First-principles data

Within RPBE, As diffusion along the Σ5 (310)[001] symmetric tilt grain boundary in fcc Rh (remark: the same calculation in r2SCAN missed its lab check; may depend on the cell's width) is found to have an activation energy for migration of the As interstitial or interstitialcy along [001] of 1.19 eV and an activation energy for migration of the As interstitial or interstitialcy along [1-30] of 1.57 eV.